First-principles data

BaAuSeF in Cmme by G0W0 with spin-orbit coupling -> calculated VBM–CBM gap 2.69 eV